crystal, case, method, remark, "Ea,app (from the gas-phase reactant) [eV]", "change in transition-state energy from the clean surface, with both energies relative to the gas [eV]"
MoO2Cl2* → MoOCl2* + O* on Mo(110) precovered with 7.1 NH/nm², cell cross-section 1.12 nm^2, optB88-vdW//rev-vdW-DF2, "the same calculation in rev-vdW-DF2 missed its lab check on clean surfaces' barriers; the layer has a lower arrangement that the search missed; the layer rearranges into a higher form than its reference, and a lower one may exist; the search may have missed a lower arrangement of the layer", -3.91, 0.80